{"compound": "MgRb2Br2Cl2", "space_group": "I4/mmm, #139", "method": "DFT-HSE06", "formation energy [eV atom⁻¹]": -2.0}
{"compound": "indium gallium magnesium sulfide (InGaMgS4)", "space_group": "R3m, #160", "method": "DFT-PBEsol", "remark": "doubtful", "average electronic part of the relative permittivity": 7.272, "zero-frequency electronic refractive index (directional average)": 2.697}